Calculations on the neutral sulfur vacancy (Vac_S) (next to 3 Mo) in orthorhombic Mo3 S4 Te4 V1 (space group Imm2, #44) (24-atom supercell) with rVV10 yield a density of states within about 0.4 eV of the Fermi level of 0.545 states/eV per atom. Calculations on the neutral tin vacancy (VSn) (site 2 of 2) in trigonal calcium tin oxide Ca₉Sn₃O₂ (space group P3̄m1, #164) (28-atom supercell, referenced to the pure elements) with SevenNet-0+D3(BJ) (machine-learned potential) yield a defect formation energy of 3.1 eV. Calculations on rhombohedral calcium molybdenum oxide Ca₃MoO₆ (space group R3̄, #148) with DD-RSH-CAM yield a calculated band gap of 5.3 eV. Calculations on the neutral chromium vacancy (VCr) in tetragonal C1 Cr2 La2 Si2 (space group I4/mmm, #139) (35-atom supercell) with PBEsol yield a density of states within about 0.4 eV of the Fermi level of 0.772 states/eV per atom. With BLYP, we obtain for a bromine-for-iodine substitution (BrI) (site 2 of 2) in a sheet of Bi2 I2 S1 Se1 (1 of 12 replaced) (remark: doubtful) an ionization potential of 5.8 eV. Calculations on trigonal cesium chromium vanadium chloride CsCrVCl₆ (112̄0) (space group P312, #149) (film thickness 12.4 Å) with PBEsol yield a surface energy of 0.3 J/m². Calculations on the (100) surface of Sr5Se4Te (space group I4/m) (19.9 Å film) with PET-OMAD-S+D3(BJ) (machine-learned potential) yield a surface energy of 0.8 J/m². With HSE06, we obtain for AgGaSeS (space group Pc) a density of 5.106 g/cm³, a mean distance to the nearest neighbour of 2.389 Å, a lattice constant a of 6.647 Å, a lattice constant b of 6.847 Å, a lattice constant c of 10.53 Å and a β of the conventional cell of 128.4 °. With r²SCAN, we obtain for anticotunnite lithium sulfide (010) (film thickness 3.8 Å) a surface energy of 0.5 J/m². With r²SCAN+SOC, we obtain for cubic intermetallic ScAgZnAl (110) (space group F4̄3m, #216) (film thickness 6.8 Å) a density of states within about 0.2 eV of the Fermi level of 0.594 states/eV per atom. With PBEsol, we obtain for trigonal intermetallic Ba₃Sr₂In₄ (101̄1) (space group P3̄m1, #164) (film thickness 13.8 Å) a work function of 2.4 eV. Calculations on a neutral Pt vacancy (site 3 of 4) in La2MnPt9 (space group P4/mmm) (24-atom cell) with WC yield a density of states within about 0.4 eV of the Fermi level of 0.676 states/eV per atom, a spin polarisation near the Fermi level of 10.39 %, a net spin moment of the cell of 8.892 μB and a largest spin moment on one atom of 4.003 μB. Calculations on a free-standing 2D crystal of monoclinic Pt3 S5 Se1 (space group Cm, #8) (layer count 2) with r²SCAN+D3(BJ) yield a cleavage energy of 0.5 J/m². With PBEsol+DMFT, we obtain for a copper-for-titanium substitution (CuTi) in ilmenite magnesium titanate (dopant: Cu, 7.14%) a largest lasting moment of a d shell in the paramagnet of 0.514 μB and a largest instantaneous moment of a d shell of 0.993 μB. Calculations on L21 Ni₂CuSb (110) (film thickness 4.2 Å) with BLYP yield a surface energy of 0.7 J/m². Calculations on the neutral antimony vacancy (VSb) (site 4 of 6) in rhombohedral As1 In7 Sb6 (space group R3m, #160) (42-atom supercell) with r²SCAN+D3(BJ) yield a density of states within about 0.4 eV of the Fermi level of 0.125 states/eV per atom. Calculations on the neutral lanthanum vacancy (VLa) in tetragonal intermetallic Mg₅LaAg₄ (space group P4/mmm, #123) (40-atom supercell) with r²SCAN yield a mean outward shift of the defect site's first shell of neighbours of 0.005 Å and a largest shift of a host atom of 0.236 Å. With PBEsol, we obtain for neutral silver on the magnesium site (AgMg) in tetragonal intermetallic Mg₂Sc₂Ag₃Zn (space group P4̄m2, #115) (32-atom supercell) a density of states within about 0.4 eV of the Fermi level of 0.589 states/eV per atom. With r²SCAN, we obtain for tetragonal nickel germanide (001) (space group P4/nmm, #129) (film thickness 14.4 Å) a work function of 4.8 eV. With PBEsol, we obtain for orthorhombic Sb1 Sc2 Se1 (space group Pmmn, #59) (remark: without LO-TO splitting) a top optical phonon of 274 cm⁻¹. With WC, we obtain for hexagonal scandium zinc aluminum silicide Sc₃ZnAl₃Si₂ (101̄0) (space group P6̄2m, #189) (film thickness 17.4 Å) a density of states within about 0.2 eV of the Fermi level of 0.482 states/eV per atom. With r²SCAN, we obtain for monoclinic chromium rhodium telluride CrRh₂Te₄ (space group C2/m, #12) a net moment of 0.6 μB per atom. Calculations on a germanium-for-aluminum substitution (GeAl) in orthorhombic Al1 Li1 O6 Si2 (space group C222, #21) (1 of 4 replaced) with MACE-MPA-0 (machine-learned potential) yield a substitution energy of 5.2 eV. Calculations on monoclinic cesium palladium bromide CsPdBr₃ (110) (space group C2/c, #15) (film thickness 19.0 Å) with r²SCAN yield a calculated smallest direct gap of 1.200 eV.